Simulation summary

MgZn3S4 (space group P-43m), Li on Zn's site by the study of a defect in DD-RSH-CAM (with r2SCAN's lattice and size correction) -> donor ionisation energy E_C − E_D calculated with DD-RSH-CAM 3.43 eV, defect acceptor level above the VBM (DD-RSH-CAM) 0.92 eV, distance of the deepest charge transition level from the closer band edge, calculated with DD-RSH-CAM 0.92 eV
orthorhombic Cs2O2 (space group Immm, #71) by HSE -> theoretical E_gap 3.2 eV
cubic MoZnBa2O6 (space group Fm-3m, #225), (110) face by r2SCAN+rVV10 (remark: about 1.2 eV less on a face of like energy) -> CBM depth below vacuum (semi-local functional) 3.68 eV, ionization energy (IE) calculated with a semilocal XC functional 6.22 eV
orthorhombic Ga3CrMg2 (space group Cmcm, #63) by r²SCAN -> crystallographic density D_x 4.98 g cm⁻³, decomposition energy (negative if stable) -28 meV atom⁻¹, cohesive energy 2.76 eV atom⁻¹, DOS at E_F 0.26 per eV per atom
orthorhombic Zn4Hf (space group Imma, #74) by r²SCAN -> volume 16 Å3/atom
orthorhombic Ta2HfB4 (space group Immm, #71), (001) face by r²SCAN -> work function φ 4.1 eV
orthorhombic CoMgSi2 (space group Cmcm, #63) by r2SCAN, harmonic -> lowest optical phonon frequency ω_opt(Γ) in r2SCAN (< 0 if imaginary) 153 cm^-1, highest q = 0 phonon frequency from the analytic part of the r2SCAN dynamical matrix 379 cm^-1, DFT (r2SCAN) frequency of the lowest-lying period-doubling lattice mode (imaginary taken as negative) -83 cm^-1, frequency of the most unstable phonon mode from r2SCAN (negative, or 0 if all modes are stable) -83 cm^-1, highest lattice vibrational frequency from the r2SCAN meta-GGA 408 cm^-1
AlB2-type WB2 (space group P6/mmm, #191) by r²SCAN -> net magnetization 0.0 μ_B/atom
trigonal AlPrTeO6 (space group P-31c, #163) by r²SCAN (remark: 4f moments left out) -> net magnetization 0.0 μ_B/atom
orthorhombic Ag2GeTeS2 (space group Imm2, #44) by HSE -> theoretical smallest valence-to-conduction band separation at the same k-point 0.98 eV
rhombohedral Be17Zr2 (space group R-3m, #166) by r²SCAN -> net magnetization 0.0 μ_B/atom
orthorhombic Al10Fe2Ce (space group Cmcm, #63), (010) face by r²SCAN -> work function φ 4.5 eV
hexagonal Ba5Sb3 (space group P63/mcm, #193), (11-20) face by r²SCAN -> surface energy γ 0.5 J/m2
orthorhombic Mg2GeSiN4 (space group Pmn21, #31) by r²SCAN -> theoretical E_gap 3.1 eV
1T-ZrTe2, neutral zirconium monovacancy by r2SCAN+rVV10 -> change in net magnetic moment per vacancy 0.00 μB
rhombohedral Hf3Y5N8 (space group R-3m, #166) by r²SCAN -> shear modulus G 154 GPa, Young's modulus of elasticity 371 GPa